Simulation summary

According to r2SCAN on a learned potential's geometries, an excess carbon atom in a-Ta4N (mean over cells) (remark: a learned potential made the glass; too high, as those sites weren't relaxed in DFT) has a median energy of its other sites above the most stable of 2.24 eV.